Calculated properties

Compound & Symmetry & Theory & Remark & Maximum zone-center phonon frequency (no LO-TO splitting) [cm-1] \\
\hline
BLaTi$_3$ & Pm-3m & LDA & without LO-TO splitting & 551 \\